Computed values

With BEEF-vdW, we obtain for the neutral Al(Y) defect in YSc₂Al in No. 123 (cell size N_atoms = 32) an electronic DOS in a window of about ±0.4 eV centered on the Fermi energy of 1.229 states/eV per atom.

Calculations on the Li(Au) defect in Sc₅Co₂Au in No. 69 (1 of 4 replaced) with r²SCAN+rVV10 yield an electronic DOS in a window of about ±0.4 eV centered on the Fermi energy of 0.946 states/eV per atom.